Simulation summary

Task: estimate the r2SCAN+rVV10 result for monoclinic K2Ca3Br8 [C2/m, #12].
Answer: enthalpy of formation -2.20 eV per atom